{"formula": "TaSiAs", "sg": "P4/nmm", "case": "(100) surface, 5.2 Å film", "xc": "PBE", "remark": "doubtful: it includes the strain energy of another functional's geometry", "specific surface energy [J/m2]": 2.05}
{"formula": "quartz (silicon(IV) oxide)", "sg": "#154", "case": "(0001) slab, film thickness 9.1 Å", "xc": "PET-OMat-S (machine-learned potential)", "specific surface energy [J/m2]": 2.24, "measured": "SiO2 (quartz, P3121): mean surface energy 0.78 J/m² (powder)"}
{"formula": "Pb3Se2Te", "sg": "P21/m", "case": "(010) surface, 8.8 Å film", "xc": "PBE", "remark": "doubtful: it includes the strain energy of another functional's geometry", "specific surface energy [J/m2]": 0.31}
{"formula": "CaCO(100) surface", "sg": "#107", "case": "film thickness 5.4 Å", "xc": "PBEsol", "specific surface energy [J/m2]": 0.56}
{"formula": "elemental iron (Fe)", "sg": "#225", "case": "(001) slab, film thickness 11.9 Å", "xc": "PBEsol", "remark": "doubtful", "specific surface energy [J/m2]": 3.81, "measured": "Fe (phase not stated): mean surface energy 2 J/m² (at elevated temperature)"}
{"formula": "hexagonal Gd2O3", "sg": "P-3m1", "case": "(0001) surface, 17.9 Å film", "xc": "MACE-MPA-0 (machine-learned potential)", "specific surface energy [J/m2]": 0.79}
{"formula": "tungsten molybdenum silicide WMoSi₄", "sg": "#65", "case": "(100) slab, film thickness 9.1 Å", "xc": "r²SCAN", "specific surface energy [J/m2]": 2.37}
{"formula": "marcasite iron ditelluride(001) surface", "case": "film thickness 5.8 Å", "xc": "PBE", "remark": "doubtful", "specific surface energy [J/m2]": 0.95}
{"formula": "zinc-blende GaN", "sg": "F-43m", "case": "(110) surface, 4.8 Å film", "xc": "PBE", "specific surface energy [J/m2]": 1.78}
{"formula": "LiH", "sg": "Fm-3m", "case": "(110) surface, 5.6 Å film", "xc": "PBE", "specific surface energy [J/m2]": 0.79}
{"formula": "zirconium aluminum nitride ZrAlN₂", "sg": "#164", "case": "(101̄0) slab, film thickness 10.4 Å", "xc": "BLYP", "remark": "doubtful: it includes the strain energy of another functional's geometry", "specific surface energy [J/m2]": 1.21}
{"formula": "Ru-Co-Al compound RuCoAl₂", "sg": "#123", "case": "(110) slab, film thickness 4.1 Å", "xc": "PBE", "remark": "doubtful: it includes the strain energy of another functional's geometry", "specific surface energy [J/m2]": 2.29}